Calculations on CaMg₂AsN (P4/mmm) with r²SCAN yield a crystallographic density D_x of 3.44 g cm⁻³.
With r²SCAN+rVV10, we obtain for MgRh₆P₄ (P6̄m2) a crystallographic density D_x of 8.48 g cm⁻³, an energy above the convex hull of competing phases of 26 meV atom⁻¹, an atomisation energy per atom of 5.44 eV per atom and an electronic density of states at the Fermi level N(E_F) of 0.39 per eV per atom.
Calculations on AgTiO₂F (Ima2) with optB86b-vdW yield a crystallographic density D_x of 5.86 g cm⁻³ and an energy above the convex hull of competing phases of 32 meV atom⁻¹.
Calculations on ordered Cd₀.₅Zn₀.₅Te (P4̄m2) (temperature: 300, bands: hse06, carriers: electrons, doping: 19) with derived from HSE06 and from r²SCAN's bands fitted to HSE06's (with spin-orbit coupling) yield a bandgap calculated with spin–orbit coupling (SOC) of 1.51 eV.
With GGA-PBEsol, we obtain for YIr₂P₂ (P3̄m1) a mean linear thermal expansion coefficient at 300 K (full QHA, PBEsol) of 7.7 ×10⁻⁶ K⁻¹, a magnitude ratio of negative to positive mode contributions to the CTE at 300 K (PBEsol) of 0.0 % and a magnitude of the PBEsol mean coefficient of linear thermal expansion α_L at 300 K of 7.4 ×10⁻⁶ K⁻¹.
Calculations on CuSiP₂ (I4̄2d) with linear response in r²SCAN yield an electron-phonon coupling constant of 0.65.
With r²SCAN+rVV10, we obtain for TlCu₂Se₂ (I4/mmm) an optical transmission window width above the lowest-energy plasmon of 0.39 eV, a width of the spectral range with hyperbolic behavior of 0.19 eV, a chroma in the L*a*b* color space of 3, a lightness index L* of 63, a color coordinate a* of -3 and a b* component in CIE L*a*b* color space of 0.00.
With phonons alone in r²SCAN, at 300 K, we obtain for Zr3Re3Si2P (P-62m) an electron mean free path λ at 300 K (r2SCAN) of 17.2 nm.
With r²SCAN, we obtain for Sm₂CuCoO₆ (R3̄) a crystallographic density D_x of 7.97 g cm⁻³ and an energy above the convex hull of competing phases of 11 meV atom⁻¹.
With an independent-particle absorption spectrum (r²SCAN+rVV10, shifted to HSE06's gap), we obtain for AcCl3 (P63/m) (gap: HSE06, wavelength: 589, thickness: 500) an Abbe no. of 44.6.
Calculations on ScBe₄B (P6/mmm) with r²SCAN, from the optical spectrum yield a Drude plasma energy ħω_p of 3.03 eV.
Calculations on scheelite-type SmAsO₄ with r²SCAN yield a crystallographic density D_x of 6.50 g cm⁻³ and an energy above the convex hull of competing phases of -256 meV atom⁻¹.